| crystal | symmetry | case | method | result | expt. |
|---|---|---|---|---|---|
| AsBC₂ | Pmm2 | (100) plane strained biaxially by +2%, remaining dimensions unchanged | PET-MAD-S 1.6 (machine-learned potential) | lowest ω_opt(Γ) (< 0 if imaginary) 356.5 cm^-1 | - |
| β-quartz beryllium fluoride | - | - | GGA-PBEsol | lowest ω_opt(Γ) (< 0 if imaginary) -45.92 cm^-1; direction-averaged optical dielectric constant 1.758; zero-frequency electronic refractive index (directional average) 1.326; signed birefringence (nε − nω) 0.002 | BeF2 (phase not stated): refractive index = 1.33 (at 590 nm) |